Simulation summary

Compound  Space group  System  Theory  Result
CsLuCdTe3 (010) surface  Cmcm, orthorhombic  terminated by half a plane of Cs over 2 Te  r2SCAN+rVV10  outer atoms move out from slab middle (Cs) -0.34 Å
Na2SO4·8H2O  P-1  (111) surface, ending in half a plane of O2H2 over NaH2  r2SCAN+rVV10  outer atoms move out from slab middle (H) -0.22 Å; outer atoms move out from slab middle (O) -0.26 Å
Au2AgAl  P4/mmm  (102) surface, ending in Au over AgAl  DFT (r2SCAN)  outer atoms move out from slab middle (Au) 0.01 Å
YGa6  P4/nbm  (100) surface, ending in half a plane of YGa2 over 2 Ga  DFT (r2SCAN)  outer atoms move out from slab middle (Y) -0.24 Å; outer atoms move out from slab middle (Ga) -0.03 Å
RhPb  P6/mmm  (0001) surface, ending in half a plane of Pb over Rh3Pb  DFT (r2SCAN)  outer atoms move out from slab middle (Pb) -0.05 Å
SrNi(CN)4·5H2O  C2/m  (11-2) surface, ending in SrN2H2 over C2N2H3O2  r2SCAN+rVV10  outer atoms move out from slab middle (N) 0.09 Å; outer atoms move out from slab middle (Sr) -0.94 Å
Sb2F7  P21/m  (101) surface, ending in F over 3 F  r2SCAN+rVV10  outer atoms move out from slab middle (F) 0.15 Å
Sn5TeSe4 (100) surface  I4, tetragonal  terminated by half a plane of SnTe over SnSe  r2SCAN+rVV10  outer atoms move out from slab middle (Sn) -0.27 Å; outer atoms move out from slab middle (Te) 0.01 Å
Ta3Te2 (001) surface  I4/mmm, tetragonal  terminated by Te over Ta  r2SCAN+rVV10  outer atoms move out from slab middle (Te) 0.01 Å
CaFe2O(BO3)2  R32  (10-14) surface, ending in O over Fe  r2SCAN+U  outer atoms move out from slab middle (O) 0.14 Å
C12H8Ca2O6 (010) surface  P21/c, monoclinic  terminated by H over HO2  r2SCAN+rVV10  outer atoms move out from slab middle (H) 0.17 Å
Ag3SnSe2S2 (100) surface  C2, monoclinic  terminated by half a plane of Ag over Se  r2SCAN+rVV10  outer atoms move out from slab middle (Ag) -1.36 Å
SmH3  P-3c1  (0001) surface, ending in 3 H over H  DFT (r2SCAN)  outer atoms move out from slab middle (H) -0.02 Å
Ti3Ni4Sb4 (101) surface  I-42m, tetragonal  terminated by half a plane of Sb over Ni  DFT (r2SCAN)  outer atoms move out from slab middle (Sb) -0.12 Å
ScRhTe  F-43m  (110) surface, ending in ScRhTe over ScRhTe  DFT (r2SCAN)  outer atoms move out from slab middle (Sc) -0.15 Å; outer atoms move out from slab middle (Rh) -0.22 Å; outer atoms move out from slab middle (Te) 0.17 Å
Sr3Sc2O5Te  P4/mmm  (102) surface, ending in half a plane of Sr over O  DFT (r2SCAN)  outer atoms move out from slab middle (Sr) -0.64 Å
GeO2  Pna21  (010) surface, ending in O over Ge, O and O  DFT (r2SCAN)  outer atoms move out from slab middle (O) -0.02 Å
Y2Ru4IrB4 (010) surface  Fmmm, orthorhombic  terminated by half a plane of Y2Ir over 2 B  DFT (r2SCAN)  outer atoms move out from slab middle (Y) -0.30 Å; outer atoms move out from slab middle (Ir) 0.01 Å
monoclinic Pt3Si (110) surface  -  terminated by Pt over Pt2Si  DFT (r2SCAN)  outer atoms move out from slab middle (Pt) -0.18 Å
Nb4WMo3 (100) surface  P4/mmm, tetragonal  terminated by half a plane of Nb over WMo3  DFT (r2SCAN)  outer atoms move out from slab middle (Nb) -0.22 Å
Sr5As3H (10-11) surface  P63/mcm, hexagonal  terminated by half a plane of Sr2H over As  r2SCAN+rVV10  outer atoms move out from slab middle (H) -0.48 Å; outer atoms move out from slab middle (Sr) -0.50 Å
trinickel phosphide (100) surface  Cmcm, orthorhombic  terminated by Ni3P over Ni3P  DFT (r2SCAN)  outer atoms move out from slab middle (P) 0.04 Å
Ni2RhTe6 (0001) surface  P-31m, trigonal  terminated by 3 Te over Ni2Rh  r2SCAN+rVV10  outer atoms move out from slab middle (Te) 0.05 Å
SrPtGe3  I4mm  (100) surface, ending in SrPtGe3 over SrPtGe3  DFT (r2SCAN)  outer atoms move out from slab middle (Pt) -0.25 Å; outer atoms move out from slab middle (Sr) -0.07 Å